Simulation summary

tetragonal La2Pd2PBiO2 [P4mm, tetragonal] / SevenNet-0 (machine-learned potential) (remark: doubtful: it relaxed to a cell whose proportions differ from the given one's by over 8%) / bulk modulus: 57 GPa